DFT results

When a surface Cu atom (bonded to 8 Cu, and to N of the adsorbate; 0.1 Å above the adsorbate-free surface's top heavy atom; one of 4 alike) beside the adsorbed product of the step N2H4 → NH2* + NH2* (N2H4 dissociates at its N-N bond) on bare Cu(100) slab (coverage 0.99 per nm²) is calculated with PBEsol ΔSCF on r²SCAN+rVV10 geometries (remark: the product may have lower forms), the Cu 2p3/2 core-level binding energy (CLBE, Fermi-level reference, aligned to one measured peak) is 932.43 eV and the Cu 2p3/2 relative binding energy (substrate line set to zero) is -0.38 eV.